Task: estimate the r2SCAN result for a (111) slab of PbCu₁₆Zn₈Si₇Te₃₂ in P4̄2m.
Answer: surface energy 0.42 J m⁻²

Task: estimate the r2SCAN result for a (101) slab of Al₅Si₁₈C₂₀PN₄ in Pm (remark: may be polar).
Answer: surface energy 3.33 J m⁻²

Task: estimate the r2SCAN result for a (010) slab of InAl₂P₃ in Cc.
Answer: surface energy 0.88 J m⁻²

Task: estimate the r2SCAN result for a (101) slab of Ba₄La₂Cu₅TaO₁₄ in P4/mbm.
Answer: surface energy 1.20 J m⁻²

Task: estimate the r2SCAN+U result for a (213̄1) slab of MnAs₂O₆ in P3̄1m.
Answer: surface energy 1.16 J m⁻²

Task: estimate the r2SCAN result for a (101̄4) slab of Y₂RhSe in R3̄m.
Answer: surface energy 0.73 J m⁻²

Task: estimate the r2SCAN result for a (112̄6) slab of 3R-boron nitride.
Answer: surface energy 3.04 J m⁻²

Q: What does r2SCAN give for a (134) slab of Mg₂Ta₂Mo₃N₈ in Cmcm (remark: may be polar)?
A: The surface energy is 2.62 J m⁻².